DFT results

PBE gives GeSi$_{5}$ in I-4m2 (ε$_{biax}$ = -0.5% in the (110) plane) a V/N of 20.8 Å^3/atom.